Relaxed structures from a DFT study of Sb on Ga's site in GaAs (F-43m)

They can include metastable forms and reference structures, such as a clean host or a free molecule. Learned potentials proposed many of the starting structures, and made any amorphous part.

A periodic cell (As128Ga127Sb, charge +2), relaxed in r2SCAN:
256
Lattice="-11.3357 11.3357 11.3357 11.3357 -11.3357 11.3357 11.3357 11.3357 -11.3357" pbc="T T T"
Ga 11.281 8.448 -8.448
Ga 8.448 11.281 -8.448
As 7.079 7.079 -7.079
As 12.761 7.074 -7.074
As 9.914 9.914 -7.058
As 7.074 12.762 -7.074
Ga 5.661 5.661 -5.661
Ga 11.326 5.658 -5.658
Ga 5.658 11.327 -5.658
Ga 8.485 8.485 -5.647
As 7.086 4.25 -4.25
As 4.25 7.086 -4.25
As 12.752 4.249 -4.249
As 9.918 7.081 -4.244
As 7.081 9.918 -4.244
As 4.249 12.752 -4.249
Ga 16.982 2.85 -2.85
Ga 2.85 16.982 -2.85
Ga 5.68 2.832 -2.831
Ga 11.333 2.833 -2.833
Ga 2.831 5.681 -2.831
Ga 8.5 5.664 -2.828
Ga 14.163 5.672 -2.835
Ga 5.663 8.5 -2.828
Ga 11.332 8.5 -2.826
Ga 2.833 11.333 -2.833
Ga 8.499 11.332 -2.826
Ga 5.671 14.163 -2.835
As 1.51 1.51 -1.51
As 7.094 1.418 -1.418
As 12.749 1.417 -1.417
As 18.393 1.421 -1.421
As 4.261 4.262 -1.426
As 9.92 4.251 -1.416
As 15.579 4.255 -1.417
As 1.418 7.095 -1.418
As 7.086 7.086 -1.417
As 12.751 7.085 -1.415
As 4.25 9.92 -1.416
As 9.918 9.918 -1.414
As 1.417 12.75 -1.417
As 7.085 12.752 -1.415
As 4.254 15.579 -1.417
As 1.421 18.393 -1.421
Sb -0.001 0 0
Ga 5.694 0 0
Ga 11.335 0 0
Ga 16.976 0 0
Ga 8.509 2.836 0.004
Ga 14.161 2.836 -0.003
Ga 0 5.695 0
Ga 5.677 5.678 0.009
Ga 11.335 5.668 0
Ga 2.835 8.51 0.003
Ga 8.502 8.502 0.002
Ga -0.001 11.336 0
Ga 5.667 11.336 0
Ga 2.836 14.162 -0.003
Ga 0 16.976 0
Ga 2.887 2.888 0.055
As 7.094 -1.418 1.418
As 12.749 -1.417 1.417
As 18.393 -1.421 1.421
As 4.278 1.421 1.421
As 9.921 1.417 1.417
As 15.576 1.418 1.418
As 1.421 4.278 1.421
As 7.091 4.255 1.417
As 12.751 4.251 1.416
As -1.419 7.095 1.418
As 4.254 7.092 1.417
As 9.919 7.085 1.415
As 1.417 9.922 1.417
As 7.085 9.92 1.415
As -1.418 12.75 1.417
As 4.25 12.751 1.416
As 1.418 15.576 1.418
As -1.422 18.393 1.421
As 1.51 -1.511 1.51
As -1.511 1.511 1.511
Ga 5.68 -2.832 2.832
Ga 11.333 -2.833 2.833
Ga 8.509 0.003 2.836
Ga 14.161 -0.004 2.836
Ga 11.337 2.833 2.833
Ga 16.99 2.832 2.832
Ga -2.832 5.681 2.832
Ga 8.507 5.672 2.835
Ga 14.17 5.664 2.828
Ga 0.003 8.51 2.836
Ga 5.671 8.508 2.835
Ga 11.339 8.5 2.826
Ga -2.834 11.333 2.833
Ga 2.833 11.338 2.833
Ga 8.499 11.339 2.826
Ga -0.004 14.161 2.836
Ga 5.664 14.171 2.828
Ga 2.831 16.99 2.832
Ga 16.982 -2.85 2.85
Ga 2.887 0.055 2.888
Ga 0.054 2.888 2.888
Ga 5.689 2.85 2.85
Ga 2.85 5.689 2.85
Ga -2.851 16.982 2.85
As 12.752 -4.249 4.249
As 9.918 4.249 4.249
As 7.085 7.085 4.25
As 12.752 7.081 4.244
As 4.249 9.919 4.249
As 9.917 9.917 4.241
As -4.25 12.753 4.249
As 7.081 12.753 4.244
As 7.086 -4.25 4.25
As 4.261 -1.426 4.262
As 9.92 -1.416 4.251
As 15.579 -1.417 4.255
As 1.421 1.421 4.278
As 7.091 1.417 4.255
As 12.751 1.416 4.251
As -1.426 4.262 4.262
As 4.256 4.256 4.257
As 15.585 4.25 4.25
As -4.251 7.086 4.25
As 1.417 7.092 4.255
As -1.417 9.92 4.251
As 1.416 12.751 4.251
As -1.418 15.579 4.255
As 4.25 15.585 4.25
Ga 5.661 -5.662 5.661
Ga 11.327 -5.658 5.658
Ga 2.831 -2.832 5.681
Ga 8.5 -2.828 5.664
Ga 14.163 -2.835 5.672
Ga 0 0 5.695
Ga 5.677 0.009 5.677
Ga 11.335 0 5.668
Ga -2.832 2.832 5.681
Ga 8.507 2.835 5.672
Ga 14.17 2.828 5.664
Ga 2.85 2.85 5.689
Ga -5.662 5.661 5.661
Ga 0.008 5.678 5.678
Ga 5.674 5.674 5.674
Ga 11.344 5.658 5.658
Ga -2.828 8.501 5.664
Ga 2.835 8.508 5.672
Ga 8.504 8.504 5.655
Ga -5.659 11.327 5.658
Ga 0 11.336 5.668
Ga 5.658 11.344 5.658
Ga -2.836 14.163 5.672
Ga 2.827 14.171 5.664
As 7.079 -7.079 7.079
As 12.761 -7.074 7.074
As 4.25 -4.25 7.086
As 9.918 -4.244 7.081
As 1.418 -1.418 7.095
As 7.086 -1.417 7.086
As 12.751 -1.415 7.085
As -1.419 1.418 7.095
As 4.254 1.417 7.092
As 9.919 1.415 7.085
As 7.085 4.249 7.085
As 12.752 4.244 7.081
As -4.251 4.25 7.086
As 1.417 4.255 7.092
As -7.08 7.079 7.079
As -1.417 7.086 7.086
As 4.249 7.085 7.085
As 9.909 7.074 7.074
As -4.245 9.918 7.081
As 1.415 9.92 7.085
As 7.074 9.91 7.074
As -7.075 12.761 7.074
As -1.416 12.752 7.085
As 4.244 12.753 7.081
Ga 11.28 -8.448 8.448
Ga 11.39 8.448 8.448
Ga -8.449 11.281 8.448
Ga 8.448 11.39 8.448
Ga 8.485 -5.647 8.485
Ga 5.663 -2.828 8.5
Ga 11.332 -2.826 8.5
Ga 2.835 0.003 8.509
Ga 8.502 0.002 8.502
Ga 0.003 2.836 8.509
Ga 5.671 2.835 8.508
Ga 11.339 2.826 8.5
Ga -2.828 5.664 8.5
Ga 2.835 5.672 8.508
Ga 8.504 5.655 8.504
Ga -5.647 8.485 8.486
Ga 0.002 8.502 8.502
Ga 5.655 8.504 8.504
Ga -2.827 11.332 8.5
Ga 2.826 11.339 8.5
As 9.825 9.825 9.825
As 9.914 -7.057 9.915
As 7.08 -4.244 9.918
As 4.25 -1.416 9.92
As 9.918 -1.414 9.918
As 1.417 1.417 9.921
As 7.084 1.415 9.92
As 4.249 4.249 9.919
As 9.917 4.241 9.918
As -1.417 4.251 9.92
As -4.244 7.081 9.918
As 1.415 7.085 9.92
As 7.074 7.074 9.91
As -7.058 9.914 9.915
As -1.415 9.918 9.918
As 4.24 9.917 9.918
Ga 8.448 -8.448 11.281
Ga 5.658 -5.658 11.327
Ga 2.833 -2.833 11.333
Ga 8.499 -2.826 11.332
Ga 0 0 11.336
Ga 5.667 0 11.336
Ga -2.834 2.833 11.333
Ga 2.833 2.833 11.338
Ga 8.499 2.826 11.339
Ga -5.659 5.658 11.327
Ga 0 5.668 11.336
Ga 5.658 5.658 11.344
Ga -8.449 8.448 11.281
Ga -2.827 8.5 11.332
Ga 2.826 8.5 11.339
Ga 8.448 8.448 11.391
As 1.417 -1.417 12.75
As -1.418 1.417 12.75
As 7.073 -7.074 12.761
As 4.249 -4.249 12.753
As 7.084 -1.415 12.752
As 4.25 1.416 12.751
As -4.25 4.249 12.753
As 7.08 4.244 12.753
As 1.416 4.25 12.751
As -7.074 7.074 12.762
As -1.416 7.085 12.752
As 4.244 7.081 12.753
Ga 5.671 -2.835 14.163
Ga 2.835 -0.004 14.162
Ga -0.004 2.836 14.162
Ga 5.663 2.828 14.171
Ga -2.836 5.672 14.163
Ga 2.827 5.664 14.171
As 4.254 -1.417 15.58
As 1.418 1.418 15.577
As -1.418 4.254 15.58
As 4.25 4.25 15.585
Ga 2.85 -2.85 16.982
Ga 0 0 16.977
Ga 2.831 2.831 16.991
Ga -2.851 2.85 16.982
As 1.421 -1.421 18.393
As -1.422 1.421 18.393

A periodic cell (As128Ga127Sb, charge +1, net moment 1 μB), relaxed in r2SCAN:
256
Lattice="-11.3357 11.3357 11.3357 11.3357 -11.3357 11.3357 11.3357 11.3357 -11.3357" pbc="T T T"
Ga 11.307 8.449 -8.448
Ga 8.447 11.308 -8.447
As 7.081 7.082 -7.082
As 12.759 7.061 -7.06
As 9.916 9.917 -7.069
As 7.059 12.76 -7.06
Ga 5.664 5.665 -5.665
Ga 11.33 5.651 -5.65
Ga 8.492 8.493 -5.655
Ga 5.65 11.332 -5.65
As 7.087 4.252 -4.252
As 4.251 7.088 -4.252
As 12.752 4.242 -4.242
As 9.918 7.082 -4.246
As 7.081 9.919 -4.246
As 4.241 12.753 -4.242
Ga 5.677 2.835 -2.834
Ga 11.333 2.829 -2.828
Ga 16.99 2.843 -2.842
Ga 2.834 5.678 -2.834
Ga 8.502 5.667 -2.83
Ga 14.165 5.669 -2.833
Ga 5.666 8.503 -2.83
Ga 11.333 8.5 -2.829
Ga 2.828 11.334 -2.828
Ga 8.499 11.334 -2.829
Ga 5.668 14.166 -2.833
Ga 2.842 16.991 -2.842
As 1.551 1.551 -1.55
As 7.089 1.418 -1.418
As 12.751 1.415 -1.414
As 18.404 1.419 -1.418
As 4.274 4.275 -1.424
As 9.919 4.251 -1.415
As 15.581 4.254 -1.416
As 1.417 7.09 -1.418
As 7.093 7.094 -1.417
As 12.751 7.085 -1.416
As 4.249 9.92 -1.416
As 9.92 9.921 -1.416
As 1.414 12.752 -1.414
As 7.084 12.752 -1.416
As 4.252 15.583 -1.416
As 1.418 18.405 -1.419
Ga 5.683 0 0.001
Ga 11.335 0 0
Ga 16.986 0 0.001
Sb 22.669 0 0
Ga 8.505 2.835 0.002
Ga 14.165 2.835 -0.001
Ga 2.887 2.888 0.029
Ga -0.001 5.684 0.001
Ga 5.684 5.685 0.005
Ga 11.335 5.668 0.001
Ga 2.834 8.506 0.002
Ga 8.506 8.507 0.002
Ga -0.001 11.336 0
Ga 5.667 11.336 0
Ga 2.834 14.166 -0.001
Ga -0.001 16.988 0
As 7.089 -1.418 1.419
As 12.751 -1.415 1.415
As 18.404 -1.419 1.42
As 4.266 1.419 1.42
As 9.918 1.415 1.415
As 15.58 1.418 1.419
As 1.418 4.267 1.42
As 7.088 4.254 1.417
As 12.751 4.25 1.416
As -1.419 7.09 1.419
As 4.252 7.089 1.417
As 9.919 7.085 1.417
As 1.414 9.919 1.415
As 7.084 9.92 1.417
As -1.416 12.752 1.415
As 4.249 12.752 1.416
As 1.417 15.581 1.419
As -1.42 18.405 1.42
As 1.55 -1.55 1.551
As -1.553 1.552 1.553
Ga 5.677 -2.835 2.835
Ga 11.333 -2.829 2.829
Ga 16.991 -2.843 2.843
Ga 8.505 0.002 2.836
Ga 14.165 -0.002 2.836
Ga 5.679 2.843 2.843
Ga 11.336 2.829 2.829
Ga 16.992 2.835 2.835
Ga -2.836 5.678 2.835
Ga 2.842 5.68 2.843
Ga 8.505 5.669 2.833
Ga 14.168 5.667 2.831
Ga 0.001 8.506 2.836
Ga 5.667 8.506 2.834
Ga 11.336 8.5 2.831
Ga -2.83 11.334 2.829
Ga 2.827 11.337 2.829
Ga 8.499 11.338 2.831
Ga -0.003 14.166 2.836
Ga 5.666 14.169 2.831
Ga -2.844 16.991 2.843
Ga 2.834 16.993 2.835
Ga 2.887 0.028 2.888
Ga 0.027 2.888 2.889
As 12.752 -4.242 4.243
As 9.917 4.242 4.242
As 7.082 7.084 4.247
As 12.751 7.082 4.247
As 4.241 9.919 4.242
As 9.916 9.918 4.246
As -4.243 12.753 4.243
As 7.081 12.752 4.247
As 7.087 -4.252 4.253
As 4.274 -1.424 4.276
As 9.919 -1.416 4.251
As 15.582 -1.417 4.254
As 1.418 1.419 4.267
As 7.088 1.417 4.254
As 12.751 1.416 4.251
As -1.425 4.276 4.276
As 4.252 4.253 4.254
As 15.582 4.252 4.253
As -4.253 7.089 4.253
As 1.415 7.089 4.254
As -1.417 9.92 4.251
As 1.415 12.752 4.251
As -1.418 15.583 4.254
As 4.251 15.583 4.253
Ga 5.664 -5.665 5.665
Ga 11.33 -5.651 5.651
Ga 2.834 -2.835 5.679
Ga 8.502 -2.83 5.667
Ga 14.165 -2.833 5.669
Ga -0.001 0 5.685
Ga 5.684 0.004 5.685
Ga 11.335 0 5.668
Ga -2.836 2.835 5.679
Ga 2.842 2.843 5.681
Ga 8.505 2.833 5.669
Ga 14.168 2.83 5.668
Ga -5.666 5.665 5.666
Ga 0.003 5.685 5.686
Ga 5.67 5.671 5.671
Ga 11.339 5.65 5.651
Ga -2.831 8.503 5.668
Ga 2.832 8.506 5.669
Ga 8.5 8.501 5.658
Ga -5.652 11.332 5.651
Ga -0.001 11.336 5.668
Ga 5.649 11.34 5.651
Ga -2.834 14.166 5.669
Ga 2.829 14.169 5.668
As 7.081 -7.082 7.083
As 12.759 -7.06 7.061
As 4.251 -4.252 7.089
As 9.918 -4.247 7.083
As 1.417 -1.418 7.091
As 7.093 -1.417 7.094
As 12.751 -1.416 7.086
As -1.419 1.418 7.091
As 4.253 1.417 7.089
As 9.919 1.416 7.086
As 7.082 4.247 7.084
As 12.751 4.247 7.083
As -4.253 4.252 7.089
As 1.416 4.254 7.089
As -7.083 7.082 7.083
As -1.418 7.094 7.094
As 4.246 7.084 7.084
As 9.91 7.06 7.06
As -4.248 9.919 7.083
As 1.415 9.92 7.086
As 7.059 9.912 7.061
As -7.062 12.76 7.061
As -1.417 12.752 7.086
As 4.246 12.753 7.083
Ga 11.307 -8.448 8.449
Ga 11.362 8.447 8.448
Ga -8.449 11.308 8.449
Ga 8.447 11.363 8.448
Ga 8.492 -5.656 8.494
Ga 5.666 -2.83 8.503
Ga 11.333 -2.83 8.501
Ga 2.834 0.002 8.506
Ga 8.506 0.002 8.507
Ga 0.001 2.835 8.506
Ga 5.668 2.833 8.506
Ga 11.336 2.83 8.501
Ga -2.831 5.667 8.503
Ga 2.832 5.669 8.506
Ga 8.5 5.657 8.501
Ga -5.657 8.493 8.494
Ga 0.001 8.507 8.508
Ga 5.656 8.501 8.501
Ga -2.831 11.334 8.501
Ga 2.829 11.338 8.501
As 9.782 9.783 9.783
As 9.916 -7.069 9.917
As 7.081 -4.247 9.92
As 4.249 -1.416 9.92
As 9.92 -1.416 9.921
As 1.414 1.414 9.92
As 7.084 1.416 9.92
As 4.241 4.242 9.919
As 9.916 4.245 9.918
As -1.417 4.25 9.92
As -4.248 7.082 9.92
As 1.415 7.085 9.92
As 7.059 7.06 9.912
As -7.07 9.917 9.917
As -1.418 9.921 9.921
As 4.244 9.918 9.918
Ga 8.447 -8.448 11.309
Ga 5.65 -5.651 11.332
Ga 2.828 -2.829 11.335
Ga 8.499 -2.83 11.334
Ga -0.001 0 11.336
Ga 5.667 0 11.336
Ga -2.83 2.829 11.335
Ga 2.828 2.828 11.338
Ga 8.499 2.83 11.338
Ga -5.652 5.651 11.332
Ga -0.001 5.668 11.336
Ga 5.649 5.65 11.34
Ga -8.449 8.448 11.308
Ga -2.831 8.5 11.334
Ga 2.829 8.5 11.338
Ga 8.447 8.448 11.364
As 7.059 -7.06 12.76
As 4.241 -4.242 12.754
As 1.414 -1.415 12.753
As 7.084 -1.416 12.752
As -1.416 1.415 12.753
As 4.249 1.416 12.752
As -4.243 4.242 12.753
As 7.081 4.247 12.753
As 1.415 4.25 12.752
As -7.062 7.061 12.76
As -1.417 7.085 12.752
As 4.246 7.082 12.753
Ga 5.668 -2.833 14.166
Ga 2.834 -0.002 14.166
Ga -0.003 2.835 14.166
Ga 5.666 2.83 14.169
Ga -2.834 5.669 14.166
Ga 2.829 5.667 14.169
As 4.252 -1.417 15.583
As 1.417 1.418 15.582
As -1.418 4.254 15.583
As 4.251 4.252 15.583
Ga 2.842 -2.843 16.992
Ga -0.001 0 16.988
Ga -2.844 2.843 16.992
Ga 2.834 2.835 16.994
As 1.418 -1.419 18.406
As -1.42 1.419 18.406

A periodic cell (As128Ga127Sb), relaxed in r2SCAN:
256
Lattice="-11.3357 11.3357 11.3357 11.3357 -11.3357 11.3357 11.3357 11.3357 -11.3357" pbc="T T T"
Ga 11.33 8.448 -8.448
Ga 8.448 11.33 -8.448
As 7.084 7.085 -7.085
As 9.918 9.919 -7.079
As 12.757 7.049 -7.049
As 7.049 12.758 -7.049
Ga 5.667 5.668 -5.668
Ga 8.499 8.499 -5.663
Ga 11.335 5.644 -5.644
Ga 5.643 11.335 -5.644
As 7.09 4.253 -4.253
As 4.253 7.09 -4.253
As 12.752 4.236 -4.235
As 9.919 7.083 -4.249
As 7.082 9.919 -4.249
As 4.235 12.753 -4.235
Ga 5.674 2.837 -2.837
Ga 11.335 2.824 -2.824
Ga 16.998 2.837 -2.836
Ga 2.837 5.675 -2.837
Ga 8.503 5.67 -2.832
Ga 14.167 5.666 -2.831
Ga 5.669 8.504 -2.832
Ga 11.335 8.501 -2.833
Ga 2.824 11.335 -2.824
Ga 8.5 11.335 -2.833
Ga 5.666 14.168 -2.831
Ga 2.836 16.999 -2.836
As 1.581 1.582 -1.582
As 7.086 1.418 -1.418
As 12.754 1.412 -1.412
As 18.414 1.417 -1.417
As 4.286 4.286 -1.422
As 9.918 4.25 -1.416
As 15.584 4.253 -1.416
As 1.418 7.086 -1.418
As 7.099 7.1 -1.417
As 12.751 7.085 -1.417
As 4.25 9.919 -1.416
As 9.923 9.923 -1.419
As 1.412 12.755 -1.412
As 7.085 12.752 -1.417
As 4.252 15.585 -1.416
As 1.417 18.415 -1.417
Sb -0.001 0 0
Ga 5.675 0 0
Ga 11.335 0 0
Ga 16.995 0 0
Ga 8.502 2.835 0.001
Ga 14.169 2.835 0
Ga 2.887 2.887 0.006
Ga -0.001 5.675 0
Ga 5.691 5.692 0.001
Ga 11.335 5.668 0
Ga 2.834 8.502 0.001
Ga 8.511 8.511 0.001
Ga -0.001 11.336 0
Ga 5.667 11.336 0
Ga 2.834 14.169 0
Ga -0.001 16.996 0
As 7.086 -1.418 1.419
As 12.754 -1.412 1.412
As 18.414 -1.417 1.417
As 4.256 1.417 1.417
As 9.916 1.412 1.412
As 15.584 1.418 1.419
As 1.417 4.256 1.417
As 7.086 4.253 1.417
As 12.752 4.25 1.416
As -1.419 7.086 1.419
As 4.252 7.087 1.417
As 9.919 7.085 1.417
As 1.412 9.917 1.412
As 7.085 9.92 1.417
As -1.413 12.755 1.412
As 4.25 12.752 1.416
As 1.418 15.585 1.419
As -1.418 18.415 1.417
As 1.582 -1.582 1.582
As -1.583 1.582 1.582
Ga 5.674 -2.837 2.837
Ga 11.334 -2.824 2.825
Ga 16.998 -2.837 2.837
Ga 8.502 0 2.835
Ga 14.169 0 2.835
Ga 5.672 2.837 2.837
Ga 11.336 2.824 2.825
Ga 16.996 2.837 2.837
Ga -2.838 5.675 2.837
Ga 2.836 5.673 2.837
Ga 8.503 5.666 2.832
Ga 14.167 5.67 2.832
Ga 0 8.502 2.835
Ga 5.666 8.504 2.832
Ga 11.335 8.501 2.834
Ga -2.825 11.335 2.825
Ga 2.824 11.336 2.825
Ga 8.5 11.336 2.834
Ga -0.001 14.169 2.835
Ga 5.669 14.167 2.832
Ga -2.837 16.999 2.837
Ga 2.837 16.996 2.837
Ga 2.887 0.005 2.888
Ga 0.005 2.887 2.888
As 12.752 -4.236 4.236
As 9.918 4.236 4.236
As 7.082 7.082 4.246
As 12.751 7.083 4.249
As 4.235 9.918 4.236
As 9.917 9.917 4.249
As -4.236 12.753 4.236
As 7.082 12.752 4.249
As 7.09 -4.253 4.254
As 4.286 -1.422 4.287
As 9.918 -1.416 4.25
As 15.584 -1.416 4.253
As 1.417 1.417 4.257
As 7.086 1.416 4.253
As 12.752 1.416 4.25
As -1.423 4.286 4.287
As 4.25 4.251 4.251
As 15.581 4.253 4.254
As -4.254 7.09 4.254
As 1.416 7.087 4.253
As -1.416 9.919 4.25
As 1.415 12.752 4.25
As -1.417 15.585 4.253
As 4.253 15.581 4.254
Ga 11.335 -5.644 5.644
Ga 11.335 5.644 5.644
Ga -5.644 11.335 5.644
Ga 5.643 11.336 5.644
Ga 5.667 -5.668 5.668
Ga 2.837 -2.837 5.675
Ga 8.503 -2.832 5.67
Ga 14.167 -2.832 5.666
Ga -0.001 0 5.675
Ga 5.691 0 5.692
Ga 11.335 0 5.668
Ga -2.838 2.837 5.675
Ga 2.836 2.837 5.673
Ga 8.503 2.832 5.666
Ga 14.167 2.832 5.67
Ga -5.669 5.668 5.668
Ga 0 5.692 5.692
Ga 5.667 5.668 5.668
Ga -2.833 8.504 5.67
Ga 2.831 8.504 5.666
Ga 8.498 8.499 5.661
Ga -0.001 11.336 5.668
Ga -2.832 14.168 5.666
Ga 2.831 14.167 5.67
As 12.757 -7.049 7.05
As 9.913 7.049 7.05
As 7.049 9.914 7.05
As -7.05 12.758 7.05
As 7.084 -7.085 7.085
As 4.253 -4.253 7.09
As 9.919 -4.249 7.083
As 1.418 -1.418 7.087
As 7.099 -1.417 7.1
As 12.751 -1.417 7.086
As -1.419 1.418 7.087
As 4.252 1.416 7.087
As 9.919 1.417 7.086
As 7.082 4.246 7.083
As 12.751 4.249 7.083
As -4.254 4.253 7.09
As 1.416 4.253 7.087
As -7.086 7.085 7.085
As -1.418 7.1 7.1
As 4.245 7.082 7.083
As -4.25 9.919 7.083
As 1.416 9.92 7.086
As -1.417 12.752 7.086
As 4.248 12.752 7.083
Ga 11.33 -8.448 8.449
Ga 11.341 8.448 8.449
Ga -8.449 11.33 8.449
Ga 8.448 11.341 8.449
Ga 8.499 -5.663 8.499
Ga 5.669 -2.832 8.504
Ga 11.335 -2.833 8.501
Ga 2.834 0 8.502
Ga 8.511 0.001 8.511
Ga 0 2.835 8.502
Ga 5.666 2.832 8.504
Ga 11.335 2.833 8.501
Ga -2.833 5.67 8.504
Ga 2.831 5.666 8.504
Ga 8.498 5.661 8.499
Ga -5.664 8.499 8.499
Ga 0 8.511 8.511
Ga 5.66 8.499 8.499
Ga -2.834 11.335 8.501
Ga 2.833 11.336 8.501
As 9.753 9.754 9.754
As 9.918 -7.079 9.919
As 7.082 -4.249 9.92
As 4.25 -1.416 9.919
As 9.923 -1.419 9.924
As 1.412 1.412 9.917
As 7.085 1.417 9.92
As 4.235 4.236 9.919
As 9.917 4.249 9.917
As -1.417 4.25 9.919
As 7.049 7.049 9.914
As -4.25 7.083 9.92
As 1.416 7.085 9.92
As -7.08 9.918 9.919
As -1.419 9.924 9.924
As 4.249 9.917 9.917
Ga 8.448 -8.448 11.33
Ga 5.643 -5.644 11.336
Ga 2.824 -2.824 11.335
Ga 8.5 -2.833 11.336
Ga -0.001 0 11.336
Ga 5.667 0 11.336
Ga -2.825 2.824 11.335
Ga 2.824 2.824 11.336
Ga 8.5 2.833 11.336
Ga -5.644 5.644 11.336
Ga 5.643 5.644 11.336
Ga -0.001 5.668 11.336
Ga -8.449 8.448 11.331
Ga 8.448 8.448 11.341
Ga -2.834 8.501 11.336
Ga 2.833 8.501 11.336
As 7.049 -7.049 12.758
As 4.235 -4.236 12.753
As 1.412 -1.412 12.755
As 7.085 -1.417 12.752
As -1.413 1.412 12.755
As 4.25 1.416 12.753
As -4.236 4.236 12.753
As 7.082 4.249 12.752
As 1.415 4.25 12.753
As -7.05 7.049 12.758
As -1.417 7.085 12.752
As 4.248 7.083 12.752
Ga 5.666 -2.832 14.168
Ga 2.834 0 14.169
Ga -0.001 2.835 14.169
Ga 5.669 2.832 14.168
Ga -2.832 5.666 14.168
Ga 2.831 5.67 14.168
As 4.252 -1.416 15.585
As 1.418 1.418 15.585
As -1.417 4.253 15.585
As 4.253 4.253 15.581
Ga 2.836 -2.837 16.999
Ga -0.001 0 16.996
Ga -2.837 2.837 16.999
Ga 2.837 2.837 16.997
As 1.417 -1.417 18.415
As -1.418 1.417 18.415
